DFT results

When LiAgPb$_2$S$_3$ (Cm, #8) is calculated with GGA-PBEsol, the average distance from the Ag site to its 4 nearest neighbors is 2.540 Å.
When C$_{14}$H$_{20}$AgF$_{12}$N$_2$O$_2$ (P2/c, #13) is calculated with r²SCAN+D3(BJ), the average distance from the Ag site to its 4 nearest neighbors is 2.173 Å.
We ran r²SCAN on IrAgS$_4$ (P2/m, #10) and found that its average distance from the Ag site to its 4 nearest neighbors is 2.420 Å.